* LaZr3 (Pmm2): MACE-MPA-0 (machine-learned potential) Voigt–Reuss–Hill shear modulus 22.68 GPa, modulus of elasticity (Hill average) 60.80 GPa, Poisson's ratio (Voigt–Reuss–Hill average) 0.340, polycrystalline longitudinal sound velocity 3.731 km s⁻¹, speed of sound (shear waves, polycrystal) 1.836 km s⁻¹, θD from elastic constants 208.6 K
* 9R-BaSiO3, ε_[1-100] = -4.5%, uniaxial: r²SCAN E_strain 19.50 meV/atom, tension-positive uniaxial stress -12.02 GPa